triclinic Ca3Ga3N5 in P-1, #2 | DFT (r2SCAN) | bulk modulus 110 GPa
hexagonal InMo3Se3 in P6_3/m, #176 | r2SCAN+rVV10 | calculated band gap 0.0 eV; vs measured: band gap = 0 eV (a metal, no gap)
NbMoO4 in Cmmm, double counting: fixed, bands: r2scan, kelvin: 600 | r2SCAN+DMFT at 600 K with a fixed double counting (remark: with mostly assumed scattering) | paramagnet's power factor at 600 K by DMFT 8.7 μW/(cm K²) | paramagnet's electronic thermal conductivity at 600 K by DMFT 4.1 W/(m K)
rhombohedral ZnMnF6 in R-3, #148 | Boltzmann equation in the hybrid HSE06 | share of the lattice thermal conductivity that is tunnelling between modes at 300 K by the Boltzmann equation in HSE06 8.46 % | mean width of the phonons, as a share of their frequency, at 300 K by the Boltzmann equation in HSE06 3.61 %
orthorhombic HoMn2PN in Cmcm, #63 | DFT (r2SCAN) | density 7.72 g/cm³ | energy above competing phases 15 meV/atom | states at Fermi level 0.42 per eV per atom
TaMn3Pd12 in P4/mmm | DFT (r2SCAN) | density 11.26 g/cm³ | energy above competing phases 11 meV/atom | cohesive energy 4.59 eV/atom | states at Fermi level 0.52 per eV per atom
TlCr2Te4 in R-3m | r2SCAN+rVV10 | magnetic moment 0.0 μB per atom
cubic Ba2CaTeO6 in Fm-3m, #225, gap: own | r2SCAN, with independent particles | highest principal long-wave refractive index 1.95 | energy of the single oscillator that stands for its dispersion 9.6 eV
orthorhombic GaSbS3 in Cmc2_1, #36 | HSE06+D3 | calculated least direct gap 1.73 eV | density 4.52 g/cm³ | energy above competing phases 130 meV/atom
monoclinic MgCd2Te3 in Cc, #9 | r2SCAN+rVV10 | formation energy -0.7 eV per atom
orthorhombic AcIn4 in Imma, #74 | G0W0@r2SCAN | lifetime of electrons at 2 eV by G0W0 11.5 fs | inelastic mean free path of electrons at 2 eV by G0W0 8.6 nm | inelastic mean free path of electrons at 5 eV by G0W0 1.2 nm | lifetime of holes at 2 eV by G0W0 7.6 fs | inelastic mean free path of holes at 2 eV by G0W0 4.3 nm
NaNiCo3O8 in C2/m | r2SCAN+U | density 4.22 g/cm³ | energy above competing phases 51 meV/atom
rhombohedral ordered Sn0.125Ge0.875Te in R3m, #160 | r2SCAN+rVV10 | lowest optical vibration 51 cm⁻¹ | highest vibration at Γ, with the longitudinal shift 181 cm⁻¹
rhombohedral Sc2AsTe in R-3m, #166 | DFT (r2SCAN) | least plasma energy over polarisations 2.59 eV | ratio of the second-greatest to the greatest of the three principal plasma energies 1 | share of sunlight that a flat surface absorbs 61 % | transmittance of daylight through a film 10 nm thick 46 % | plasmonic quality −ε1/ε2 at 800 nm 0.00 | reflectance at 800 nm 34 %
rhombohedral ordered ZnSe0.75S0.25 in R3m, #160 | DFT (r2SCAN) | shear modulus 31 GPa | Young's modulus 81 GPa
Ca2Rh12Sb7 in P-6 | DFT (r2SCAN) | magnetic moment 0.0 μB per atom
rhombohedral MgB in R-3m, #166 | anisotropic Eliashberg theory in r2SCAN | superconducting temperature by anisotropic Eliashberg theory in r2SCAN, with any correction for spin-orbit coupling 23.4 K
trigonal CsRb2Ho(PO4)2 in P-3m1, #164, (0001)-oriented surface | DFT (r2SCAN) (remark: may be polar) | surface energy 0.8 J/m²
W2Si in P-31m | DFT (r2SCAN) | calculated band gap 0.0 eV
yttrium francisite (YCu3O2(SeO3)2Cl) | r2SCAN+U | density 4.78 g/cm³ | energy above competing phases -20 meV/atom
monoclinic Y3HfN4 in C2/m, #12 | a learned potential, quasi-harmonic to first order, on a structure that the potential relaxed and DFT didn't | mean linear thermal expansion at 300 K by a learned potential 7.0 10⁻⁶/K | mean linear thermal expansion from 300 to 1000 K by a learned potential 8.0 10⁻⁶/K | mean Grüneisen parameter at 300 K by a learned potential 1.67 | thermal pressure coefficient at 300 K by a learned potential 4.09 MPa/K
trigonal cadmium selenide (CdSe) in P3_221, #154 | DFT (r2SCAN) | shear modulus 20 GPa | Young's modulus 49 GPa; vs measured: CdSe (P63mc): shear modulus = 15.3 GPa, Young's modulus = 42 GPa
Sc2CoIn8 in P4/mmm | DFT (r2SCAN) | bulk modulus 74 GPa
orthorhombic Ba4Ti3O10 in Fmm2, #42 | Boltzmann equation in r2SCAN | share of the lattice thermal conductivity that is tunnelling between modes at 300 K by the Boltzmann equation in r2SCAN 15.92 % | ratio of the best direction's lattice thermal conductivity to the worst's at 300 K by the Boltzmann equation in r2SCAN 1.77 | lattice thermal conductivity in its worst direction at 300 K by the Boltzmann equation in r2SCAN 2.39 W/(m K) | mean width of the phonons, as a share of their frequency, at 300 K by the Boltzmann equation in r2SCAN 4.21 % | mean lattice thermal conductivity in r2SCAN at 300 K 3.46 W/(m K)